Calculations on Zn3InPSe3 (space group R3m) (temperature: 300) with Boltzmann equation in PET-MAD, on a structure that the potential relaxed and DFT didn't yield a κC/(κP + κC) at 300 K (phonon BTE, ML potential) of 0.68 %, a proportion of heat-carrying phonon scattering due to 4-phonon interactions at 300 K (Peierls-Boltzmann equation, machine-learning force field) of 15.8 %, a mean free path above which phonons carry half of the heat at 300 K (Boltzmann transport, machine-learned potential) of 124.1 nm, a lattice thermal conductivity along the a axis at 300 K from the Boltzmann transport equation with a machine learning interatomic potential of 15.61 W/m·K, a κL along b at 300 K (BTE, MLIP) of 15.61 W/m·K and a lattice thermal conductivity κL in the c direction at 300 K from the phonon BTE with a machine learning interatomic potential of 12.13 W/m·K.
With r2SCAN, from the optical spectrum, we obtain for hexagonal RuAl₆Ge₂ (space group P6̄2m) a Drude plasma energy ħω_p of 5.20 eV.